ZrSnSiGeO8 (Pmmm) was studied in DFT-r2SCAN, where its hole mass (harmonic mean over directions) equals 2.180 m_e.
AlIn5N6(10-10) (P31m) (t_film = 15.8 Å) was studied in DFT (LDA), where its calculated band gap equals 0.45 eV.
SrScSn2Si2 (Amm2) was studied in PET-OMAD-S (machine-learned potential), where its volume equals 22.7 Å³ per atom.
Within PW91, CdZnSSe(11-20) (P3m1) (t_film = 8.2 Å) is found to have an electron affinity of 4.17 eV.
Within rSCAN, Pt2Si3(0001) (P63/mmc) (t_film = 18.2 Å) is found to have a density of states within about 0.2 eV of the Fermi level of 0.295 states/eV per atom.
Within DFT-PBE, CdSnSi2O7 (C2) is found to have a mean electron effective mass of 0.36 electron masses.
Within LDA (VWN), beta-Sn(110) (I41/amd) (t_film = 10.3 Å) (remark: doubtful) is found to have a density of states within about 0.2 eV of the Fermi level of 0.618 states/eV per atom.
Within PBE+D3(BJ), HfPtSSe3 (Pm) is found to have a mean spacing of the layers of 5.762 Å.
Measurements on Ge (Fd-3m) find a longitudinal speed of sound of 5.41 km/s, a transverse speed of sound of 3.207 km/s (cubic, 0 K) and a Debye temperature of 375 K (0 K, from elastic constants). Within DFT-r2SCAN, Ge is found to have a longitudinal speed of sound in a polycrystal of 5.234 km/s, a transverse speed of sound in a polycrystal of 3.230 km/s and an elastic Debye temperature of 373.8 K.
Within SevenNet-0 (machine-learned potential), the (11-20) surface of PtCoO2 (R-3m) (7.0 Å film) is found to have a surface energy of 0.59 J/m².
Within DFT-PBEsol, N substituting for O (site 6 of 8) in Zr2TiGeO8 (Cm) (dopant: N, 6.25%) is found to have a calculated widest gap near the Fermi level of 2.229 eV and a calculated gap between filled and empty levels of 0.403 eV.
Within SevenNet-0 (machine-learned potential), ordered Nb3Al0.5In0.5 (Pm-3) is found to have a volume of 18.4 Å³ per atom.
Within DFT-PBEsol, ordered BaI0.25Cl1.75 (Pm) (remark: doubtful) is found to have a hole mass (harmonic mean over directions) of 1.517 m_e.
Sc4AlGaN6 (Cmmm) was studied in WC, where its calculated band gap equals 0.24 eV.
Zn substituting for Al (next to 9 Al and 3 Nb) in NbMoAl10 (R-3) (dopant: Zn, 2.5%) was studied in rev-vdW-DF2, where its density of states within about 0.4 eV of the Fermi level equals 0.261 states/eV per atom.
Within DFT-r2SCAN, a neutral S vacancy in a sheet of WSSe (36-atom cell) (remark: doubtful) is found to have an electron affinity of 4.50 eV.